First-principles data

Task: estimate the DD-PBE0 on HSE06 geometries result for Cr incorporated on the Al sublattice (CrAl) in alpha-Al2O3 (charge +2, spin 1/2, about C1 symmetry, nucleus: O with 1 Cr at 1.78 Å and 3 Al at 1.92 to 2.16 Å, 1.78 Å from the atom with the most spin).
Answer: ¹⁷O isotropic hyperfine coupling constant 4.87 MHz, ¹⁷O dipolar hyperfine coupling T (A∥ = a_iso + 2T) -13.1 MHz, quadrupolar coupling constant χ of oxygen-17 -3.48 MHz and ∫(ρ↑ − ρ↓) dV over the atom's Voronoi cell -0.024 electrons